First-principles data

Compound; Space group; Method; Result
Rb₃Ac₂UTe₆; C2/m, #12; r2SCAN+rVV10; "hole effective mass along a 18 m0; effective mass of holes in the b direction 18 m0"
Co₄Ni₈Pt; C2/m, #12; r2SCAN meta-GGA; calculated energy gap including spin-orbit interaction 0.00 eV
SrIrCuGa; R3m; r2SCAN meta-GGA; volume 21 Å³/atom
Hg2In2ThI6; C2/m; r2SCAN+rVV10; "mean Bader atomic volume of mercury 42.6 Å3; mean Bader atomic volume of indium 33.7 Å3; mean Bader atomic volume of thorium 23.0 Å3; mean Bader atomic volume of iodine 48.6 Å3"
Fe₂CoP; I4̄, #82; r2SCAN meta-GGA; "product of resistivity and electron mean free path along the least favourable axis 34.8 ×10⁻¹⁶ Ω m²; spin polarisation of the current 73 %"
Au₆ZnGe; I4/mmm, #139; r2SCAN meta-GGA; "L* value 84; CIE 1976 a* coordinate 5; CIELAB b* (+ yellow, − blue) 6; metric chroma C*ab 8"
La₂MgCu₄Al₃; P4̄m2, #115; r2SCAN meta-GGA; "unscreened plasma frequency 3.90 eV; RMS Fermi velocity 4.14 ×10⁵ m/s; product of resistivity and mean free path 14.8 ×10⁻¹⁶ Ω m²; lowest plasma frequency ωp 3.16 eV; max. plasma freq. 4.22 eV; ρλ along the most favorable axis 12.6 ×10⁻¹⁶ Ω m²"
Sr₂Mn₂OSe₂F₂; I4/mmm, #139; r2SCAN meta-GGA; formation enthalpy -2.6 eV atom⁻¹
NaAg₅Br₈; I4̄, #82; r2SCAN+rVV10; "optical absorption per unit volume of a small spherical particle in water between 400 and 700 nm 4.3 μm²/μm³; optical absorption per unit volume of a small spherical particle in water between 700 and 1350 nm 21 μm²/μm³"
HfZrCoCu; F4̄3m, #216; r2SCAN meta-GGA; "NN Hf–Co separation 2.79 Å; NN Hf–Cu separation 2.79 Å; NN Zr–Co separation 2.79 Å"
MgZr₂Au₆; C2/m, #12; r2SCAN meta-GGA; "Zr-4d N(EF) per eV per Zr atom 0.87; Au-5d N(EF) per eV per Au atom 0.058"
Ca₂MgZn; P4/mmm, #123; r2SCAN meta-GGA; "bare Drude plasma energy 5.64 eV; minimum unscreened plasma energy over polarizations 5.43 eV; lowest plasmon excitation energy 10.72 eV; Q_LSP (−ε′/ε″) at 633 nm 0.35; solar-weighted absorptance of an optically thick sample 32 %; daylight transmission at 10 nm thickness 35 %"